formula, symmetry, functional, result
TaNiIr, #12, r²SCAN, Ir quadrupolar coupling constant CQ (absolute value) 104 MHz; Ir NQR frequency ν_NQR (highest line) 55.2 MHz
Rb3NaIrO4, #15, r²SCAN, Ir quadrupolar coupling constant CQ (absolute value) 1073 MHz; Ir NQR frequency ν_NQR (highest line) 537 MHz
KAuPaTe4, #11, r2SCAN+rVV10, Au quadrupolar coupling constant CQ (absolute value) 245 MHz; Au NQR frequency ν_NQR (highest line) 137 MHz
La2Ru4IrB4, #69, r²SCAN, Ir quadrupolar coupling constant CQ (absolute value) 415 MHz; Ir NQR frequency ν_NQR (highest line) 236 MHz; η of the EFG at B 0.28
Ba2Pt3AuZn4, #115, r²SCAN, Au quadrupolar coupling constant CQ (absolute value) 379 MHz; Au NQR frequency ν_NQR (highest line) 189 MHz
Ba2Pt3AuIn4, #115, r²SCAN, Au quadrupolar coupling constant CQ (absolute value) 310 MHz; Au NQR frequency ν_NQR (highest line) 155 MHz
LaY6Al2, #12, r²SCAN, Al quadrupolar coupling constant CQ (absolute value) 0.942 MHz; Al NQR frequency ν_NQR (highest line) 0.271 MHz
Mg2Ir2Al, #127, r²SCAN, Ir quadrupolar coupling constant CQ (absolute value) 180 MHz; Ir NQR frequency ν_NQR (highest line) 90.8 MHz
La2Os2Ge2C, #12, r²SCAN, Os quadrupolar coupling constant CQ (absolute value) 276 MHz; Os NQR frequency ν_NQR (highest line) 142 MHz
CaAu4Zn9, #140, r²SCAN, Au quadrupolar coupling constant CQ (absolute value) 150 MHz; Au NQR frequency ν_NQR (highest line) 74.8 MHz
SrIrIn4, Cmcm, r²SCAN, Ir quadrupolar coupling constant CQ (absolute value) 117 MHz; Ir NQR frequency ν_NQR (highest line) 66.2 MHz
ordered Cs1.5Rb0.5HgCl4, #164, r2SCAN+rVV10, Hg quadrupolar coupling constant CQ (absolute value) 196 MHz; Hg NQR frequency ν_NQR (highest line) 98.0 MHz
ZrRu2IrB, #123, r²SCAN, Ru quadrupolar coupling constant CQ (absolute value) 57.8 MHz; Ru NQR frequency ν_NQR (highest line) 15.7 MHz; electric field gradient (EFG) Vzz at iridium nuclei -17.2 ×10²¹ V/m²; η of the EFG at Ir 0.00; Ir quadrupolar coupling constant CQ (absolute value) 339 MHz; Ir NQR frequency ν_NQR (highest line) 169 MHz
LaAuO2, #71, r²SCAN, Au quadrupolar coupling constant CQ (absolute value) 555 MHz; Au NQR frequency ν_NQR (highest line) 291 MHz
Sc2HfIr3, #123, r²SCAN, Hf quadrupolar coupling constant CQ (absolute value) 244 MHz; Hf NQR frequency ν_NQR (highest line) 52.3 MHz
CaIrInGa, #12, r²SCAN, Ir quadrupolar coupling constant CQ (absolute value) 181 MHz; Ir NQR frequency ν_NQR (highest line) 99.1 MHz